First-principles data

compound	symmetry	system	theory	remark	result	experiment
CoMn7	Fm-3m	-	HSE12	doubtful	volume 18 Å³ per atom	-
ScGa2AlN4	Pmm2	-	r²SCAN	-	longest Al bond length in the first coordination shell 1.923 Å	-
V4AuAlC2	P-6m2	-	HSE	doubtful: it includes the strain energy of another functional's geometry	ΔH_f -0.6 eV per atom	-
ilmenite-type CaSnO3	-	-	r²SCAN	-	total (electronic + ionic) dielectric constant 10	CaSnO3 (Pnma): static permittivity = 14 (ceramic)
PbMgSeTe	R3m	keeping the PbCdSeTe lattice	GGA-PBEsol	-	calculated smallest valence-to-conduction band gap at the same k-point 0.801 eV	-
IrNi	P4/mmm	keeping the IrRh lattice	HISS	-	calculated energy gap 0.0 eV	-
HfAgSi	P-6m2	-	mBEEF	-	calculated energy gap 0.0 eV	-
ordered Mg0.25Hg0.75S	P-43m	-	GGA-PBEsol	-	calculated energy gap 0.4 eV	-